Calculated properties

Formula & Symmetry & Case & Method & Result \\
\hline
Mo & Im-3m & step along [001] on the (110) surface, unreconstructed, one layer high, from the vicinal (310) surface with terraces 4.4 Å wide, for the Mo atom with 11 neighbours within 3.25 Å & DFT (PBEsol) & outward relaxation perpendicular to the vicinal surface relative to the bulk-terminated position 0.00 Å; average bond length change relative to bulk -1.0 %; mean energy of the filled d states (EF set to zero) -2.51 eV \\
NiAl & Pm-3m & step along [010] on the Al-ended (100) surface, unreconstructed, one layer high, from the vicinal (301) surface with terraces 8.6 Å wide, lowest-energy edge termination in PBEsol at midway chemical potentials, whose least coordinated atom is Al with 8 neighbours, with 0.5 fewer Al atoms per period than the crystal and its terraces would have, for the Ni atom with 10 neighbours within 2.98 Å & DFT (PBEsol) & outward relaxation perpendicular to the vicinal surface relative to the bulk-terminated position -0.13 Å; average bond length change relative to bulk -2.5 %; mean energy of the filled d states (EF set to zero) -2.13 eV \\
RuAl & Pm-3m & step along [1-10] on the (110) surface, unreconstructed, one layer high, from the vicinal (3 3 -1) surface with terraces 8.9 Å wide, lowest-energy edge termination in PBEsol at midway chemical potentials, whose least coordinated atom is Al with 7 neighbours, with 0.5 more Al atoms per period than the crystal and its terraces would have, for the Ru atom with 9 neighbours within 3.09 Å & DFT (PBEsol) & outward relaxation perpendicular to the vicinal surface relative to the bulk-terminated position -0.06 Å; average bond length change relative to bulk -0.7 %; mean energy of the filled d states (EF set to zero) -1.81 eV \\
nickel disilicide (110) surface & Fm3̄m & CaF2-type, Ni site 0.07 Å beneath the outermost atom of a 17.1 Å slab, each surface terminated by Ni and Si, cut across a 1.90 Å interplanar gap, relaxed in a 1×1 surface unit cell & r2SCAN meta-GGA & outward displacement from the ideal bulk position -0.06 Å; displacement parallel to the surface from the ideal bulk site 0.00 Å; Bader charge -0.68 e; shortest nickel-silicon distance 2.246 Å \\
cobalt disilicide & - & open [112̄] step on the (111) surface, fluorite structure, unreconstructed, terrace ending in a whole Si-Co-Si layer, one layer high, from the vicinal (375) surface with terraces 9.4 Å wide, second lowest-energy edge termination in PBEsol at midway chemical potentials, whose least coordinated atom is Si with 5 neighbours, stoichiometric, for the Si atom with 5 neighbours within 2.76 Å & DFT (PBEsol) & outward relaxation perpendicular to the vicinal surface relative to the bulk-terminated position -0.09 Å; average bond length change relative to bulk -2.1 % \\